We ran PBE+U on Ni5MoO8 (C2/m) and found that its largest local magnetic moment (spin contribution) is 1.750 Bohr magnetons. We ran DFT (PBEsol) on NaLiLa2Sn4O12 (Pm) and found that its calculated band gap is 2.27 eV. When Ti4AlGeC2 (P-6m2) (+2.4% biaxial strain in the (0001) plane) is calculated with DFT (PBE), the out-of-plane strain normal to (0001) is -1.171 %. We ran rev-vdW-DF2 on Ge2SiC (P3m1) (at 0.5 GPa) and found that its volume is 16.4 Å³ per atom. When a nanosheet of InBCO is calculated with GLLB-SC, the direction-averaged hole mass m_h (harmonic mean) is 0.378 mₑ. When PdAuSn8 (C222) is calculated with PET-OMat-S (machine-learned potential), the incompressibility is 50 GPa. We ran PET-OMAD-S (machine-learned potential) on BaCaZr2O6 (Cmmm) and found that its total-energy difference E − E_Amm2 is -0.66 meV atom⁻¹. We ran PBE+D3 on LiSbSe2 (R-3m) and found that its incompressibility is 43 GPa. When Hf3ZrS5Se3 (Cm) (+0.5% biaxial strain in the (100) plane) is calculated with PET-OMat-S+D3(BJ) (machine-learned potential), the volume is 22.9 Å³ per atom. We ran r2SCAN meta-GGA on cobalt monosilicide (Pnma) and found that its total DOS at the Fermi energy is 0.547 states/eV per atom. We ran GFN1-xTB (tight binding) on TaWMo2S8 (Pmm2) (+2.4% uniaxial strain along [100]) and found that its mean density of states in a window of roughly ±0.4 eV centred on E_F is 0.276 states/eV per atom, its E_strain is 4.469 meV atom⁻¹ and its tension-positive uniaxial stress is 3.266 GPa. We ran SCAN on Si5C4Ge (P3m1) (remark: doubtful: it includes the strain energy of another functional's geometry) and found that its formation enthalpy is -0.03 eV/atom. We ran MACE-MPA-0 (machine-learned potential) on ordered AlP0.5Sb0.5 (P-4m2) (on the lattice of Al2AsSb) and found that its incompressibility is 49 GPa. When SnSbBr (P3m1) (on the lattice of SnAsBr) is calculated with r2SCAN+D3(BJ), the mean density of states in a window of roughly ±0.2 eV centred on E_F is 0.434 states/eV per atom and the average v_F is 6.098 10⁵ m/s. We ran DFT (PBEsol) on GeSi2 (Cm) (remark: doubtful) and found that its electron effective mass m* is 0.26 mₑ. We ran DFT-LDA on GaAlBAs3 (P3m1) and found that its direction-averaged hole mass m_h (harmonic mean) is 0.154 mₑ, its Hill shear modulus is 51.97 GPa, its modulus of elasticity (Hill average) is 130.2 GPa, its second-order elastic constant C11 is 154.0 GPa and its second-order elastic constant C12 is 47.94 GPa. We ran AM05 on SnTe2 (Fd-3m) (-3% biaxial strain in the (001) plane) and found that its calculated band gap is 0.00 eV. When a sheet of InBr is calculated with DFT (PBE), the calculated minimum direct band gap is 2.417 eV. We ran DFT (PBEsol) on Cu2InAlO4 (C2/m) and found that its electron effective mass m* is 0.52 mₑ. When HfSSe (C2/m) is calculated with HSE06@PBE, the calculated band gap is 1.40 eV. We ran DFT (PBEsol) on BaHfTi2O7 (Imma) and found that its volume is 12.1 Å³ per atom. We ran DFT (PBE) on Mg5ZnO6 (P2/m) (+1.5% shear strain between [001] and [100]) and found that its E_strain is 0.641 meV atom⁻¹ and its shearing stress (τ) is 1.403 GPa. When TaNb2N3 (Immm) is calculated with DFT-LDA, the mean density of states in a window of roughly ±0.2 eV centred on E_F is 0.434 states/eV per atom. We ran r2SCAN+rVV10 on MnH2O2 (P-3m1) (on the lattice of MgH2O2) and found that its Hill shear modulus is 42.12 GPa, its modulus of elasticity (Hill average) is 111.4 GPa, its second-order elastic constant C11 is 191.0 GPa, its second-order elastic constant C12 is 97.82 GPa, its second-order elastic constant C13 is 64.17 GPa and its second-order elastic constant C33 is 132.8 GPa.